## a-WO3 with 4.1 OH/nm² (W native oxide model), reaction Ru(EtCp)2 → C14H17Ru* + H* (by C-H scission; Ru(EtCp)2 = bis(ethylcyclopentadienyl)ruthenium), simulation cell cross-section 1.46 nm²
HSE06-D3(BJ)//r²SCAN+rVV10 results
remark: not checked against measurements; its electronic state is in doubt; one patch of a glass that a learned potential made
reaction energy to the adsorbed products, relative to the separated reactants: 0.11 eV

## amorphous Ta2O5 with 4.7 OH/nm², reaction [C2H5O]* + MoCl5 → Cl* + [C2H5O]MoCl4 at a full inhibitor layer of ethanol (bound by EtOH + OH* → C2H5O* + H2O; 4.7 per nm²), less one molecule per cell,, simulation cell cross-section 1.27 nm²
rev-vdW-DF2//r²SCAN+rVV10 results
remark: not checked against measurements; in the adsorbed product the ligand only bridges to the surface; one patch of a glass that a learned potential made; the slab has a lower form
reaction energy to the adsorbed products, relative to the separated reactants: -1.09 eV

## amorphous Si3N4, reaction Si-N + H2S → Si-SH + H-N of one molecule with one Si-N bond, at one 1.81 Å bond picked as typical, with the attacked Si bonded to 4 N, and the leaving N to 3 Si at angles of 114° and 125° to the bond
rev-vdW-DF2 on r²SCAN+rVV10 geometries results
remark: the same calculation in r2SCAN+rVV10 missed its lab check on reaction energies; a learned potential made the glass; other bonds change too
energy of reaction from the separated gas molecule and glass, negative when energetically favored: 3.88 eV

## Ru(0001) + (2×2)-O_hcp at θ = 1/4, reaction MoOCl4 → MoOCl3* + Cl*, simulation cell cross-section 1.01 nm²
RPBE//r²SCAN+rVV10 results
remark: not checked against measurements
ΔE_rxn (separated reactants → adsorbed products, surface annealed): -1.59 eV

## CH3CHCHC* dissociation to CH2CHCHC* + H* over the Ru/Si-terminated CsCl-type RuSi(110) slab
rev-vdW-DF2 results
remark: not checked against measurements
ΔE_rxn (species adsorbed separately): 0.52 eV

## CHNH(ads) → HCN(ads) + H(ads) on Ni-terminated δ-Ni2Si(100) (axes b < a < c)
RPBE//rev-vdW-DF2 results
remark: not checked against measurements
ΔE_rxn (species adsorbed separately): 0.46 eV

## H abstraction from adsorbed BH2OC(CF3)(CHC(CF3)(O)), giving BHOC(CF3)(CHC(CF3)(O))* + H*, on Cu(111)
rev-vdW-DF2 results
remark: not checked against measurements
ΔE_rxn (species adsorbed separately): 0.06 eV

## SiO2 (amorphous), reaction Si-O + H2S → Si-SH + H-O of one molecule with one Si-O bond, min. found across such bonds
r²SCAN+rVV10 results
remark: this method missed its lab check on reaction energies; a learned potential made the glass
energy of reaction from the separated gas molecule and glass, negative when energetically favored: -0.04 eV

## H-transfer step from adsorbed CH3C(CH2)OH to the Rh(111) surface, CH3C(CH2)OH* → CH3C(CH)OH* + H*
RPBE//rev-vdW-DF2 results
remark: not checked against measurements
ΔE_rxn (species adsorbed separately): -0.09 eV

## bare (100) face of TiN, reaction HfCp2Me2 → Hf(C5H5)2Me* + Me* (HfCp2Me2 = bis(cyclopentadienyl)dimethylhafnium), simulation cell cross-section 1.16 nm²
r²SCAN+rVV10 results
remark: not checked against measurements
reaction energy to the adsorbed products, relative to the separated reactants: -0.34 eV

## β-Mo2N(001) surface reaction NH3(ad) + I(ad) → NH2(ad) + HI(ad) (Mo/N termination)
RPBE//rev-vdW-DF2 results
remark: not checked against measurements; the program warned about an electronic state
ΔE_rxn (species adsorbed separately): 2.11 eV

## WOF* → WF* + O* on the Si-terminated tetragonal WSi2(112) surface
r²SCAN+rVV10//rev-vdW-DF2 results
remark: this method puts whole depositions too far uphill; the surface itself rearranges
ΔE_rxn (species adsorbed separately): 0.02 eV

## amorphous TiO2 with 4.1 OH/nm², reaction O-[C5H13O2Si]* + Hf(NMe2)4 → O-Hf(NMe2)3* + [C5H13O2Si]NMe2 (Hf(NMe2)4 = tetrakis(dimethylamido)hafnium) at a full inhibitor layer of trimethoxy(propyl)silane (bound by Si(nPr)(OMe)3 + H* → SiC5H13O2* + CH4O; 2.0 per nm²), simulation cell cross-section 1.46 nm²
HSE06-D3(BJ)//r²SCAN+rVV10 results
remark: not checked against measurements; one patch of a glass that a learned potential made; the separated products may be too high
E(separated products) − E(separated reactants): -0.40 eV

## H atom transfer from adsorbed CH3CH to the Al-terminated RuAl(100) surface, leaving CH2CH*
rev-vdW-DF2 results
remark: not checked against measurements
ΔE_rxn (species adsorbed separately): 0.21 eV

## clean Mo(110), reaction [C4H9S]* + AlEt3 → Et* + [C4H9S]AlEt2 (AlEt3 = triethylaluminium) at a full inhibitor layer of butanethiol (bound by BuSH → C4H9S* + ½ H2; 5.9 per nm²), less one molecule per cell,, simulation cell cross-section 1.54 nm²
rev-vdW-DF2//r²SCAN+rVV10 results
remark: not checked against measurements
reaction energy to the adsorbed products, relative to the separated reactants: 0.87 eV

## clean W(110), reaction MoF6 → MoF5* + F* at a full inhibitor layer of 3-hexyne (bound by hexyne → C6H9* + ½ H2; 3.4 per nm²), less one molecule per cell,, simulation cell cross-section 1.48 nm²
rev-vdW-DF2//r²SCAN+rVV10 results
remark: not checked against measurements
reaction energy to the adsorbed products, relative to the separated reactants: -3.92 eV

## reaction TaCp(CO)4* → Ta(cyclo[CCHCHCHCH])(CO)4* + H* on Si-terminated TaSi2(10-12)
optB88-vdW//rev-vdW-DF2 results
remark: this method puts whole depositions too far uphill; the surface itself rearranges
ΔE_rxn (species adsorbed separately): -0.46 eV

## the reaction cyclo[C(C)CHCHCHCH]* → cyclo[C(C)CCHCHCH]* + H* on Ir(211)
rev-vdW-DF2 results
remark: not checked against measurements
ΔE_rxn (species adsorbed separately): -0.04 eV

## Ge(100)-(2×1) surface with every surface dimer terminated by one Cl per atom, etch step (*Ge)GeCl3 → *GeCl + GeCl2(g) (GeCl2 leaving; once the site has reacted with 2 HCl), 1.28 nm^2 surface supercell
HSE06-D3(BJ)//r²SCAN+rVV10 with a ωB97M-V cluster correction results
remark: not checked against measurements; includes the strain of a crowded layer
reaction energy with the products still adsorbed: 0.03 eV

## amorphous SiO2 containing one OH for every six silicon atoms (simulated as Si36O75H6), reaction Si-O + NH3 → Si-NH2 + H-O of one molecule with one Si-O bond, averaged over 3 representative bonds
rev-vdW-DF2 on r²SCAN+rVV10 geometries results
remark: the same calculation in r2SCAN+rVV10 missed its lab check on reaction energies; the glass is a bond-switching model
energy of reaction from the separated gas molecule and glass, negative when energetically favored: 0.88 eV

## Zr2Al2O7 (amorphous), reaction Al-O + NH3 → Al-NH2 + H-O of one molecule with one Al-O bond, min. found across such bonds
r²SCAN+rVV10 results
remark: this method missed its lab check on reaction energies; a learned potential made the glass; the search is unsure in glasses with a metal; the attacked bond doesn't fully break
energy of reaction from the separated gas molecule and glass, negative when energetically favored: 0.11 eV

## 2×1-reconstructed Si0.5Ge0.5(100) surface, one F per dimer atom, etch step (*Ge)2GeF2 + H(g) → (*Ge)GeHF2 + *Ge• (H• breaking the Ge-Ge back bond; once the site has reacted with 1 F2), 1.22 nm^2 surface supercell
rev-vdW-DF2//r²SCAN+rVV10 results
remark: not checked against measurements; its electronic state is in doubt; one random arrangement of the alloy
reaction energy from the separated reactants to the product: -1.52 eV

## bare monoclinic ZrO2(-111), etch step PF3(g) → F (on 1 Zr) + PF2 (on 1 O and 2 Zr) (PF3 breaking its P-F bond), 1.33 nm² cell
HSE06-D3(BJ)//r²SCAN+rVV10 results
remark: not checked against measurements
reaction energy from separated reactants to product: -1.56 eV

## amorphous silicon oxycarbide with 9% C and no H (modelled as Si42C10O64), reaction Si-C + NH3 → Si-NH2 + H-C of one molecule with one Si-C bond, at one 1.94 Å bond picked for a low transition state, with the attacked Si bonded to 3 O and 1 C, and the leaving C to 4 Si at angles of 106°, 110° and 114° to the bond
r²SCAN on r²SCAN+rVV10 geometries results
remark: the same calculation in r2SCAN+rVV10 missed its lab check on reaction energies; the glass is a bond-switching model
energy of reaction from the separated gas molecule and glass, negative when energetically favored: -0.54 eV

## clean Pt(111), reaction HfCp2Cl2 → C10H9Cl2Hf* + H* (by C-H scission; HfCp2Cl2 = dichlorobis(cyclopentadienyl)hafnium), simulation cell cross-section 1.07 nm²
rev-vdW-DF2//r²SCAN+rVV10 results
remark: not checked against measurements; its electronic state is in doubt
ΔE_rxn (separated reactants → adsorbed products, surface annealed): -1.32 eV

## cyclo[CCHCHCHCH]* → cyclo[CCCHCHCH]* + H* on Al/Ni-terminated NiAl(110)
optB88-vdW//rev-vdW-DF2 results
remark: not checked against measurements
ΔE_rxn (species adsorbed separately): 0.15 eV

## CHNH2* dissociation to NH2* and CH* on the Si termination of ZrSi2(021) (c < a < b setting)
optB88-vdW//rev-vdW-DF2 results
remark: not checked against measurements
ΔE_rxn (species adsorbed separately): -1.47 eV

## H atom transfer from adsorbed CH3OH to the Si-terminated NbSi2(10-12) surface, leaving CH2OH*
rev-vdW-DF2 results
remark: not checked against measurements
ΔE_rxn (species adsorbed separately): -0.38 eV

## reaction cyclo[CH2CHCHCHCHCH]* → C6H6* + H* on Si-terminated tetragonal MoSi2(112)
optB88-vdW//rev-vdW-DF2 results
remark: not checked against measurements
ΔE_rxn (species adsorbed separately): -0.23 eV

## AlH* → Al* + H* on Al-terminated Al3Ti(110)
rev-vdW-DF2 results
remark: this method puts whole depositions too far uphill
ΔE_rxn (species adsorbed separately): 0.04 eV

## elementary step AlH(N(CH3)3)* → Al(N(CH3)3)* + H* over Ni(111)
RPBE//rev-vdW-DF2 results
remark: this method puts whole depositions too far uphill
ΔE_rxn (species adsorbed separately): -0.28 eV

## organosilicate glass (SiCOH) with two methyl groups to three Si (modelled as Si27C18O45H54), reaction Si-O + H2O → Si-OH + H-O of one molecule with one Si-O bond, lowest found in a search over such bonds
rev-vdW-DF2 on r²SCAN+rVV10 geometries results
remark: the same calculation in r2SCAN+rVV10 missed its lab check on reaction energies; the glass is a bond-switching model
energy of reaction from the separated gas molecule and glass, negative when energetically favored: -0.45 eV